crystal & space group & case & method & remark & result \\
\hline
intermetallic SrCaNi$_{5}$Zn$_{5}$ & No. 35 & - & TPSS & - & electronic density of states near the Fermi level (within about 0.4 eV) 0.537 states/eV per atom \\
MnCoNi2 & Pmmm & - & rev-vdW-DF2 & - & electronic density of states near the Fermi level (within about 0.4 eV) 1.315 states/eV per atom; maximum site-projected spin moment 2.792 Bohr magnetons \\
Pt8Ge3Si5 & Pm & - & r2SCAN & - & electronic density of states near the Fermi level (within about 0.4 eV) 0.257 states/eV per atom \\
vanadium aluminum nitride (V$_{3}$Al$_{2}$N) & No. 213 & at the lattice parameters of V$_{3}$Ga$_{2}$N & PBEsol & - & electronic density of states near the Fermi level (within about 0.4 eV) 0.586 states/eV per atom \\
intermetallic AuAg$_{9}$InSn & No. 6 & - & PBEsol & - & electronic density of states near the Fermi level (within about 0.4 eV) 0.298 states/eV per atom \\
hafnium niobium oxide (Hf$_{3}$NbO$_{8}$) & No. 115 & (001) biaxial strain, ε = +2% & PW91 & doubtful: the average over energy may be far from the value at the Fermi level itself, and can even change the other way & electronic density of states near the Fermi level (within about 0.4 eV) 0.253 states/eV per atom \\
lithium manganese iron oxide (LiMn$_{3}$Fe$_{2}$O$_{8}$) & No. 160 & - & revTPSS & - & electronic density of states near the Fermi level (within about 0.4 eV) 0.470 states/eV per atom; spin polarization P close to the Fermi level -96.61 %; maximum site-projected spin moment 3.511 Bohr magnetons \\
Ti$_{2}$MgO$_{4}$ spinel & No. 227 & (001) biaxial strain, ε = -1% & PBEsol & - & electronic density of states near the Fermi level (within about 0.4 eV) 0.563 states/eV per atom; spin polarization P close to the Fermi level 5.49 %; maximum site-projected spin moment 0.108 Bohr magnetons \\